First-principles data

We ran r2SCAN+rVV10 on the etch step (*NH)2(*O)Si(OH) + HF(g) + HF(g) → (*NH)2SiF(OH) + *OH + HF(g) (HF breaking the Si-O back bond, with a second HF as the proton's relay) on amorphous Si2N2O surface bearing 1.7 NH2 groups, 3.4 OH groups and 3.4 NH groups per square nanometer (Si site, starting coordination 2 O (1.62, 1.66 Å) + 2 N (1.70, 1.73 Å), rupture of the 1.66 Å bond, lateral cell area 1.18 nm²) (remark: one patch of a glass that a learned potential made; one site of one small amorphous model; the surface is metastable, as it has a lower form) and found that its Hirshfeld charge of the reacting Si in the TS is 0.55 e.